Computed values

Task: estimate the r2SCAN+rVV10 on rev-vdW-DF2 geometries result for an ordered monolayer of the thiol C7H8S (R-SH → RS* + ½ H2, R = benzyl) on bare Cu(111) substrate (surface density 4.55 molecules per nm², 2 in each cell) (remark: this kind of calculation missed its lab check; without the metal adatoms that real thiolates bind; such changes were mostly too negative).
Answer: coating-induced work function change -1.19 eV

Task: estimate the CCSD(T)//ωB97X-D3(BJ) result for the gas-phase dissociative ionization e⁻ + Si(O)H → SiO + H⁺ + 2 e⁻ (remark: not checked against measurements).
Answer: thermochemical reaction threshold ΔE(0 K) 14.49 eV

Task: estimate the rev-vdW-DF2 result for atomic Zr adsorbed on Si-terminated ZrSi2(021) (axes c < a < b).
Answer: d(Zr_ads–Si_surf), shortest 2.60 angstrom and shortest adsorbate-surface Zr-Zr bond length 3.00 angstrom

Task: estimate the LAK result for In₄Pd₂Y₅ (Pbam, #55) (crystal structure from r2SCAN, cell edges c, a, b in order of increasing length).
Answer: areal ballistic conductance for transport normal to the (001) plane 0.387 ×10¹⁵ S/m², areal ballistic conductance for transport normal to the (100) plane 0.264 ×10¹⁵ S/m², areal ballistic conductance for transport normal to the (010) plane 0.193 ×10¹⁵ S/m², areal ballistic conductance for transport normal to the (110) plane 0.257 ×10¹⁵ S/m², areal ballistic conductance for transport normal to the (101) plane 0.391 ×10¹⁵ S/m² and areal ballistic conductance for transport normal to the (011) plane 0.385 ×10¹⁵ S/m²

Task: estimate the transition-state theory on rev-vdW-DF2//r2SCAN+rVV10 result for the reaction Hf(NMe2)4 → Hf(NMe2)3* + NMe2* (with further changes of bonds; Hf(NMe2)4 = tetrakis(dimethylamido)hafnium) on hydroxylated wurtzite ZnO(0001), with 5.6 bridging OH per nm² (1.08 nm² cell, gas at 10 Pa) (remark: this method missed its lab check on sticking probabilities; crowded by its periodic images; includes a rearrangement of the surface; the polar slab has an unscreened field; the saddle may be that of another motion; with estimated vibrations).
Answer: Arrhenius activation energy of the surface reaction starting from the adsorbed state at 250 °C 0.31 eV and log10 of the surface reaction rate constant relative to the adsorbed state, k in s⁻¹, T = 250 °C 9.4

Q: What does rev-vdW-DF2 give for an adlayer of (CH3)3CN on Si-terminated tetragonal MoSi2(112) (1.65 nm² cell) (remark: not checked against measurements; the surface itself rearranges)?
A: The adsorbate formation energy, averaged over all adsorbates at 4.2/nm², with respect to CH₄(g), NH₃(g) and H₂(g) is 2.69 eV.

Q: What does a collision-limit estimate on PBE0-D3(BJ) give for the gas-phase reaction Ba(dmap)2 → Ba(dmap) + dmap (dmap: 1-dimethylamino-2-propoxo) (remark: not checked against measurements)?
A: The log10 of an upper bound on the high-pressure rate constant in s⁻¹ at 200 °C is -23.5, the log10 of an upper bound on the high-pressure rate constant in s⁻¹ at 300 °C is -15.6 and the log10 of an upper bound on the high-pressure rate constant in s⁻¹ at 400 °C is -10.1.

Q: What does B3LYP-D4/C-PCM with no outer waters give for [Cu(CH₂N₅)(OH)(H₂O)₃] in water (square pyramidal, doublet, ligand bound by 1 ring N; ligand, in any protonation state: 5-aminotetrazolate)?
A: The highest harmonic frequency is 3837 1/cm.